[PBEsol + Boltzmann transport with a constant relaxation time] CaNi₁₂B₆ (space group R3̄m), at the r2SCAN equilibrium geometry (remark: the same calculation in r2SCAN missed its lab check on Hall coefficients for a constant mean free path): normal Hall coefficient at 295 K (low field along a, negative for n-type conduction) = -0.648 ×10⁻¹⁰ m³/C, 295 K low-field ordinary Hall coefficient (B along c, electrons negative, holes positive) = 0.418 ×10⁻¹⁰ m³/C, direction-averaged ordinary low-field Hall coefficient RH at 295 K (negative for electrons) = -0.293 ×10⁻¹⁰ m³/C
[RPBE//r2SCAN+rVV10] bare buckled-dimer Si(100), p(2×2) cell, following fluorine adsorption to 3.4 × 10¹⁴ cm⁻², removal of one surface atom as SiF(g), 1.18 nm² slab cell (remark: not checked against measurements; an upper bound): E_removal (easiest site found, any ligands from the surface) = 5.23 eV
[r2SCAN ΔSCF] amorphous In-Ga-Zn-O (In:Ga:Zn = 4:2:3), metal with a share of the trapped electrons at interstitial H (charge -1; with two electrons trapped on metals) (remark: not checked against measurements; a learned potential made the glass; without the cell's charged background, about 0.2 eV higher per unit of positive charge; most sites may ionize in a larger cell; some sites include a lasting rearrangement of the glass; most sites are probably less stable than at charge +1): mean shift in Zn 2p core-electron binding energy (ΔCEBE) across 5 sites where the atom is zinc, measured from that element's average in the defect-free film = -0.08 eV, minimum Zn 2p core-level binding-energy shift over 5 Zn sites (relative to the Zn mean in the defect-free film) = -0.37 eV, Zn 2p binding energy minus its mean over Zn atoms in the defect-free film, highest of 5 sites where the atom in question is Zn = 0.36 eV
[r2SCAN on r2SCAN+rVV10 geometries] Ru(0001)-(2×2) with 0.25 ML of O in hcp sites, surface O atom (bonded to 3 Ru, and to Sn of the adsorbate; level with the adsorbate-free surface's top heavy atom) beside reacted SnCl4 (split into Cl3Sn (on O and Ru) and Cl (on Ru)), at a coverage of 0.99/nm² (remark: other products may be lower): O Bader charge (ground state) = -1.08 e, O Bader charge (core-hole state, incl. hole charge) = -0.75 e
[r2SCAN on PBEsol geometries] HfN (space group Fm-3m), randomly placed O atoms on N sites, 12.0 per 100 lattice sites, or 24% of the N sites: electronic density of states at the Fermi energy, N(EF) = 0.29 states/(eV atom)
[r2SCAN+rVV10] Zr₂Al₂O₇ glass, reaction Al-O + NH3 → Al-NH2 + H-O of one molecule with one Al-O bond, at one 1.79 Å bond selected for low product energy, attacked Al coordinated by 4 O, leaving O by 2 Al and 1 Zr, its other bonds at 112° and 135° to the breaking bond (remark: a learned potential made the glass; other bonds change too; the attacked bond doesn't fully break): zero-point vibrational energy correction to the reaction energy (isolated molecule and bare glass as reactants) = 0.17 eV
[PBEsol on r2SCAN+rVV10 geometries] a free-standing (001) film of 6 cation layers cut from monoclinic (P21/c) HfO2, 2×1 cell, bare, doped with 1 Ti for Hf per 53 Å² cell, dopants in the second cation layer (remark: the same calculation in r2SCAN+rVV10 missed its lab check): energy change on moving Ti from the slab centre to this site (negative if favourable) = -0.138 eV per Ti
[HSE06] zinc-blende InP, cobalt atom occupying an indium lattice site (CoIn): dNN(Co–P) at q = 0 = 2.38 angstrom, cobalt displacement from the lattice site in the 0 charge state = 0.03 angstrom, dNN(Co–P) at q = -1 = 2.40 angstrom, cobalt displacement from the lattice site in the -1 charge state = 0.04 angstrom
[HSE06 (relaxed in HSE06)] interstitial H in non-crystalline In-Ga oxide of metal ratio In:Ga = 2:1, independent structural model 1 with 180 atoms (remark: a learned potential made the glass; the activation energy is too high, to judge by measurements): long-range Em from the lowest-energy site in the +1 charge state = 1.33 eV
[B2GP-PLYP-D3(BJ)//ωB97X-D3(BJ)] gaseous W(CO)4⁺, doublet, cation of: tetracarbonyltungsten: change in electronic energy from doublet to quartet = 0.48 eV
[DD-r2SCAN] α-quartz GeO₂, germanium-site vacancy adjacent to hydrogen at an interstitial site (V_Ge–Hᵢ), lowest formation energy configuration for each q (remark: not checked against measurements): P_min (q = -1, EF at VBM), lowest principal value of the elastic dipole tensor Pij (P > 0 for expansion) = -11.9 eV, middle principal elastic dipole moment at charge -1, Fermi level at VBM (sign convention: positive expands the crystal) = -2.7 eV, P_max(q = -1, EF = E_VBM), largest eigenvalue of the elastic dipole tensor (positive = expansion) = 6.6 eV
[r2SCAN ΔSCF on HSE06 geometries] Al₂O₃ film on the Ga-terminated GaSb(001) substrate, Sb atom (bonded to 4 Ga at 2.65 to 2.70 Å; 2.0 Å into the GaSb from the interface) in a stack (remark: atoms' shifts narrowly missed their lab check; one small model of the interface): Sb 3d XPS peak shift toward higher binding energy from the average position inside the GaSb = 0.15 eV